Calculations on K₃NpSb₂Te₆ (C2/m) with r2SCAN+rVV10 shifted to the HSE06 gap yield a theoretical absorption onset relative to the band gap of 0.22 eV, a photon energy hν at the 10 per micron onset of direct absorption of 2.28 eV, a coefficient of direct absorption for 589 nm light of 0.19 per μm and a limiting efficiency of a 0.5-micrometre-thick solar cell based on the direct absorption spectrum of 17.5 %.
Calculations on KFe3F9 (Amm2) with r2SCAN+U shifted to the HSE06 gap yield a theoretical absorption onset relative to the band gap of 0.11 eV, a photon energy hν at the 10 per micron onset of direct absorption of 3.38 eV, a coefficient of direct absorption for 589 nm light of 0.32 per μm and a limiting efficiency of a 0.5-micrometre-thick solar cell based on the direct absorption spectrum of 6.3 %.
With r2SCAN+U shifted to the HSE06 gap, we obtain for MnGa₂O₄ (Imma) a theoretical absorption onset relative to the band gap of 1.22 eV, a photon energy hν at the 10 per micron onset of direct absorption of 4.45 eV, a coefficient of direct absorption for 589 nm light of 0.48 per μm and a limiting efficiency of a 0.5-micrometre-thick solar cell based on the direct absorption spectrum of 11.2 %.
Calculations on YWO₄ (Cmmm) with r2SCAN+U shifted to the HSE06 gap yield a theoretical absorption onset relative to the band gap of 1.67 eV, a photon energy hν at the 10 per micron onset of direct absorption of 3.88 eV, a coefficient of direct absorption for 589 nm light of 0.00 per μm and a limiting efficiency of a 0.5-micrometre-thick solar cell based on the direct absorption spectrum of 2.8 %.
With r2SCAN shifted to the HSE06 gap, we obtain for Na₃Tl₃PdO₈ (R3̄m) a theoretical absorption onset relative to the band gap of 0.78 eV, a photon energy hν at the 10 per micron onset of direct absorption of 3.70 eV, a coefficient of direct absorption for 589 nm light of 0.00 per μm and a limiting efficiency of a 0.5-micrometre-thick solar cell based on the direct absorption spectrum of 5.0 %.
Calculations on Ba₃Mn₂RuO₉ (R3m) with r2SCAN+U shifted to the HSE06 gap yield a theoretical absorption onset relative to the band gap of 0.39 eV, a photon energy hν at the 10 per micron onset of direct absorption of 2.75 eV, a coefficient of direct absorption for 589 nm light of 0.14 per μm and a limiting efficiency of a 0.5-micrometre-thick solar cell based on the direct absorption spectrum of 17.3 %.
With r2SCAN shifted to the HSE06 gap, we obtain for Ti3Pd4As4 (I-42m) a theoretical absorption onset relative to the band gap of 0.40 eV, a photon energy hν at the 10 per micron onset of direct absorption of 1.81 eV, a coefficient of direct absorption for 589 nm light of 55 per μm and a limiting efficiency of a 0.5-micrometre-thick solar cell based on the direct absorption spectrum of 22.6 %.
With r2SCAN+rVV10 shifted to the HSE06 gap, we obtain for As2Se2S (R3m) a theoretical absorption onset relative to the band gap of 0.07 eV, a photon energy hν at the 10 per micron onset of direct absorption of 1.40 eV, a coefficient of direct absorption for 589 nm light of 53 per μm and a limiting efficiency of a 0.5-micrometre-thick solar cell based on the direct absorption spectrum of 30.4 %.
With r2SCAN shifted to the HSE06 gap, we obtain for TlOs(PO₄)₂ (P3̄) a theoretical absorption onset relative to the band gap of 0.10 eV, a photon energy hν at the 10 per micron onset of direct absorption of 2.85 eV, a coefficient of direct absorption for 589 nm light of 0.00 per μm and a limiting efficiency of a 0.5-micrometre-thick solar cell based on the direct absorption spectrum of 14.3 %.
Calculations on AuScTe₂ (P4̄2₁m) with r2SCAN+rVV10 shifted to the HSE06 gap yield a theoretical absorption onset relative to the band gap of 0.06 eV, a photon energy hν at the 10 per micron onset of direct absorption of 1.81 eV, a coefficient of direct absorption for 589 nm light of 56 per μm and a limiting efficiency of a 0.5-micrometre-thick solar cell based on the direct absorption spectrum of 19.6 %.
With r2SCAN+U+rVV10 shifted to the HSE06 gap, we obtain for KNiPdBr₆ (C2) a theoretical absorption onset relative to the band gap of 0.08 eV, a photon energy hν at the 10 per micron onset of direct absorption of 2.45 eV, a coefficient of direct absorption for 589 nm light of 0.00 per μm and a limiting efficiency of a 0.5-micrometre-thick solar cell based on the direct absorption spectrum of 20.8 %.
Calculations on Sr₂EuTe₃ (P3̄m1) with r2SCAN+rVV10 shifted to the HSE06 gap yield a theoretical absorption onset relative to the band gap of 0.27 eV, a photon energy hν at the 10 per micron onset of direct absorption of 1.94 eV, a coefficient of direct absorption for 589 nm light of 11 per μm and a limiting efficiency of a 0.5-micrometre-thick solar cell based on the direct absorption spectrum of 21.1 %.
With r2SCAN shifted to the HSE06 gap, we obtain for Sr₄Ce₃NpN₈ (R3̄m) a theoretical absorption onset relative to the band gap of 0.04 eV, a photon energy hν at the 10 per micron onset of direct absorption of 1.31 eV, a coefficient of direct absorption for 589 nm light of 3.6 per μm and a limiting efficiency of a 0.5-micrometre-thick solar cell based on the direct absorption spectrum of 32.0 %.
Calculations on Rb₆OTe₂ (P3̄m1) with r2SCAN+rVV10 shifted to the HSE06 gap yield a theoretical absorption onset relative to the band gap of 0.08 eV, a photon energy hν at the 10 per micron onset of direct absorption of 3.38 eV, a coefficient of direct absorption for 589 nm light of 0.00 per μm and a limiting efficiency of a 0.5-micrometre-thick solar cell based on the direct absorption spectrum of 9.7 %.
With r2SCAN+U shifted to the HSE06 gap, we obtain for BaWF6 (C2/m) a theoretical absorption onset relative to the band gap of 3.38 eV, a photon energy hν at the 10 per micron onset of direct absorption of 6.73 eV, a coefficient of direct absorption for 589 nm light of 0.00 per μm and a limiting efficiency of a 0.5-micrometre-thick solar cell based on the direct absorption spectrum of 2.3 %.
With r2SCAN+U+rVV10 shifted to the HSE06 gap, we obtain for TlMnAsI₆ (P312) a theoretical absorption onset relative to the band gap of 0.21 eV, a photon energy hν at the 10 per micron onset of direct absorption of 2.89 eV, a coefficient of direct absorption for 589 nm light of 0.00 per μm and a limiting efficiency of a 0.5-micrometre-thick solar cell based on the direct absorption spectrum of 10.5 %.
With r2SCAN shifted to the HSE06 gap with spin–orbit coupling, we obtain for KPaPd₂Sb₂ (P3̄m1) a theoretical absorption onset relative to the band gap of 0.15 eV, a photon energy hν at the 10 per micron onset of direct absorption of 0.92 eV, a coefficient of direct absorption for 589 nm light of 39 per μm and a limiting efficiency of a 0.5-micrometre-thick solar cell based on the direct absorption spectrum of 17.0 %.
Calculations on Rb₂Pu₂O₅ (P4/mmm) with r2SCAN shifted to the HSE06 gap yield a theoretical absorption onset relative to the band gap of 0.38 eV, a photon energy hν at the 10 per micron onset of direct absorption of 3.21 eV, a coefficient of direct absorption for 589 nm light of 0.00 per μm and a limiting efficiency of a 0.5-micrometre-thick solar cell based on the direct absorption spectrum of 7.6 %.
Calculations on BaInAs (P3m1) with r2SCAN+rVV10 shifted to the HSE06 gap yield a theoretical absorption onset relative to the band gap of 0.18 eV, a photon energy hν at the 10 per micron onset of direct absorption of 1.36 eV, a coefficient of direct absorption for 589 nm light of 36 per μm and a limiting efficiency of a 0.5-micrometre-thick solar cell based on the direct absorption spectrum of 22.7 %.
Calculations on Na₂CuAlP₂ (Ibam) with r2SCAN shifted to the HSE06 gap yield a theoretical absorption onset relative to the band gap of 0.53 eV, a photon energy hν at the 10 per micron onset of direct absorption of 2.92 eV, a coefficient of direct absorption for 589 nm light of 0.00 per μm and a limiting efficiency of a 0.5-micrometre-thick solar cell based on the direct absorption spectrum of 12.5 %.
Calculations on Rb7O2Br3 (I4/mmm) with r2SCAN+rVV10 shifted to the HSE06 gap yield a theoretical absorption onset relative to the band gap of 0.30 eV, a photon energy hν at the 10 per micron onset of direct absorption of 5.38 eV, a coefficient of direct absorption for 589 nm light of 1.5 per μm and a limiting efficiency of a 0.5-micrometre-thick solar cell based on the direct absorption spectrum of 20.1 %.
Calculations on RaSr2Bi2 (P-3m1) with r2SCAN+rVV10 shifted to the HSE06 gap yield a theoretical absorption onset relative to the band gap of 0.23 eV, a photon energy hν at the 10 per micron onset of direct absorption of 2.00 eV, a coefficient of direct absorption for 589 nm light of 16 per μm and a limiting efficiency of a 0.5-micrometre-thick solar cell based on the direct absorption spectrum of 27.8 %.
With r2SCAN+rVV10 shifted to the HSE06 gap, we obtain for CsGdHgTe3 (Cmcm) a theoretical absorption onset relative to the band gap of 0.16 eV, a photon energy hν at the 10 per micron onset of direct absorption of 2.59 eV, a coefficient of direct absorption for 589 nm light of 3.3 per μm and a limiting efficiency of a 0.5-micrometre-thick solar cell based on the direct absorption spectrum of 23.7 %.
With r2SCAN shifted to the HSE06 gap, we obtain for RuBiSb (P2₁/c) a theoretical absorption onset relative to the band gap of 0.46 eV, a photon energy hν at the 10 per micron onset of direct absorption of 1.02 eV, a coefficient of direct absorption for 589 nm light of 30 per μm and a limiting efficiency of a 0.5-micrometre-thick solar cell based on the direct absorption spectrum of 5.3 %.